Computed values

At the r2SCAN+rVV10 level, CaCe(AsO$_{4}$)$_{2}$ (I$\bar{4}$m2) shows a V/N of 13 Å³/atom. According to r2SCAN meta-GGA, CoPd$_{2}$F$_{9}$ (P$\bar{3}$) has a bulk modulus K of 43 GPa. At the r2SCAN, for the best-conducting or the mean polarisation level, HgCd$_{3}$ (P6$_{3}$/mmc) shows a lowest plasmon energy for the electric field along the most conductive direction or averaged over directions of 7.65 eV. At the r2SCAN+rVV10 level, Rb6AlSb3 (P21/m) shows a rigidity modulus of 8 GPa and an elastic modulus (E) of 21 GPa.